| compound | symmetry | case | theory | remark | result | expt. |
|---|---|---|---|---|---|---|
| diamond cubic Si | Fd-3m | B on Si's site next to In on Si's site, charge -1, spin 1/2, about C3v symmetry, nucleus: B with 3 Si at 2.04 Å and 1 In at 2.46 Å, part of the defect and with the most spin | HSE06 | in a test radical the isotropic part was over 25% off the all-electron value | isotropic ¹¹B hyperfine coupling constant 24.6 MHz; ¹¹B anisotropic hyperfine constant b (A∥ = a + 2b) 17.6 MHz | - |
| polar orthorhombic (Pca21) Hf0.5Zr0.5O2 with Sc on 6.25% of the cation sites and compensating vacancies on 1.56% of the O sites | - | (111) film at +1% biaxial strain, one quasi-random Hf15Zr15Sc2O63 cell | PBEsol | not checked against measurements | mean static dielectric constant at fixed strain 25.3; static relative permittivity εr along the film normal at constant strain 24.2; average high-frequency dielectric constant ε∞ 5.27; static dielectric constant along the long a axis at fixed strain 21.7; εb at fixed strain (static) 27.1; ε33^S (static, polar axis c) 27.0 | - |
| CH3 adsorbed on Si/Ti-terminated Ti5Si3(0001) | - | 1.44 nm² cell | rev-vdW-DF2 | the surface itself rearranges; at best metastable in rev-vdW-DF2 | work function at a coverage of 11.1 per nm² 3.74 eV; mean atoms-in-molecules (Bader) net charge per adsorbate at 11.1 per square nanometre -0.66 e | - |
| amorphous In-Ga-Zn oxide (In:Ga:Zn = 1:4:1) | - | Ga atom (bonded to 5 O at 1.89 to 2.00 Å), defect-free, quenched sample 2 | r²SCAN with semicore states | such values missed their lab check; a learned potential made the glass | ⁷¹Ga NMR quadrupolar coupling parameter C_Q 12.9 MHz | - |
| L12 ScGa3 | Pm-3m | - | RPBE | - | lattice parameter along the a axis 4.168 Å | a = 4.095 Å (AuCu3 type) |
| 6.25 cat.% La + 6.25 cat.% Ga co-doped tetragonal ZrO2 (P42/nmc) with compensating O vacancies on 3.12% of O sites | - | stress-free, one quasi-random Zr28La2Ga2O62 cell | r²SCAN+rVV10 | - | average AIM (Bader) charge of La 2.16 e; average AIM (Bader) charge of Zr 2.69 e; average AIM (Bader) charge of Ga 1.95 e; average AIM (Bader) charge of O -1.35 e | - |
| layered hexagonal AlN alloyed with Zn and Hf (25% and 25% of the cation sublattice, respectively), flat layers imposed | - | stress-free, one quasi-random Al24Zn12Hf12N48 cell | HSE06 on r²SCAN+rVV10 geometries | this method missed its lab check | computed band gap (counting any defect levels) 2.1 eV | - |
| LaPdTl | P-62m | r2SCAN structure | PBEsol + Boltzmann transport with a constant mean free path | not checked against measurements | orbital magnetoresistance with the field perpendicular to the current (three-axis average, field × mean free path = 100 T nm) 2.5 %; orbital magnetoresistance with the field perpendicular to the current (three-axis average, field × mean free path = 1000 T nm) 59 %; relative resistivity change from orbital motion in a longitudinal magnetic field, averaged over three axes at Bℓ = 100 T nm 1.1 %; relative resistivity change from orbital motion in a longitudinal magnetic field, averaged over three axes at Bℓ = 1000 T nm 21 % | - |
| N on O's site in amorphous In-Ga-Zn oxide (In:Ga:Zn = 1:2:1) | - | at an O site originally bonded to Zn at 1.93 Å, Zn at 1.94 Å, Zn at 2.01 Å, Ga at 2.02 Å, Fermi level at the conduction band minimum, against ½N2 and ½O2 | HSE06 (relaxed in HSE06) | a learned potential made the glass; not checked against measurements, and a related check on crystals missed; one site in one model | formation energy in charge state +1 5.96 eV; formation energy in charge state 0 4.96 eV; formation energy in charge state -1 4.11 eV | - |
| O interstitial defect in amorphous Ga2O3 | - | at a site where it rests at charge 0 as a peroxide ion, with O bonded to Ga at 1.86 Å, Ga at 2.16 Å, and O bonded to Ga at 1.90 Å, Ga at 2.16 Å | HSE06 (relaxed in HSE06) | a learned potential made the glass; not checked against measurements, and a related check on crystals missed; one site in one model | trap depth Ec − Et (0/-) 0.61 eV; trap depth Ec − Et (-/2-) 1.95 eV; trap level Et − Ev (0/2-) 2.43 eV; trap level Et − Ev (0/-) 3.10 eV; trap level Et − Ev (-/2-) 1.76 eV | - |
| t-Hf0.5Zr0.5O2:Sb (P42/nmc) with 18.8% Sb on the cation sublattice and 4.69% charge-compensating V_O on the O sublattice | - | stress-free, one quasi-random Hf13Zr13Sb6O61 cell | r²SCAN+rVV10 | the tetragonal cell is distorted, and is tetragonal only on average; the cell is held, and may deform if free | average Born effective charge of Sb 4.41 e; average Born effective charge of Hf 5.38 e; average Born effective charge of Zr 5.45 e; average Born effective charge of O -2.74 e | - |
| Mn at the (11-21)[1-100] symmetric tilt grain boundary in hcp Ru | - | substituting for Ru 0.7 Å from the boundary plane, one solute atom per 0.84 nm² | r²SCAN | this method missed its lab check | solute segregation energy, referenced to a substitutional site in bulk Ru (negative values favour segregation) -0.37 eV | - |